Simulation summary

crystal & space group & case & theory & remark & result \\
\hline
H-passivated 4H-SiC(0001), one H per surface Si, after H→Br exchange of 1.0 atoms per nm² & - & reaction H(surface) + HBr(g) → Br(surface) + H2(g), 0.98 nm² cell & RPBE//r2SCAN+rVV10 & r2SCAN+rVV10 missed its lab check on metals; on the hexagonally stacked one of this polytype's two terraces & mean reaction energy (from zero up to this coverage) -0.56 eV \\
antipolar HfO2 (Pbca, No. 61) with 3.12% N occupancy of the anion positions and 1.56% of the O positions unoccupied to compensate & - & clamped to the polar phase's (111) plane at +2% biaxial strain, in its own lowest orientation, Hf32O61N2 cell & HSE06 on r2SCAN+rVV10 geometries & not checked against measurements & highest filled level relative to the polar Pca21 film's (aligned at the anions) -0.02 eV; lowest empty level relative to the polar Pca21 film's (aligned at the anions) 0.04 eV \\
rhombohedral lanthanum aluminate & R-3c & nitrogen at the oxygen position next to hafnium at the aluminum position, in its lowest form at each charge & HSE06 hybrid DFT & not checked against measurements & transition level above valence band (+2/0) 1.40 eV \\
Re at the Σ3 (112)[1-10] symmetric tilt grain boundary in fcc Cu & - & one solute atom per 0.63 nm² & r2SCAN meta-GGA & only its sign was checked against measurements & Rice-Wang change in the work of separation per solute atom (negative if embrittling) (solute left where the cleavage finds it) 0.73 eV; change in the work of separation per area (solute left where the cleavage finds it) 0.19 J/m² \\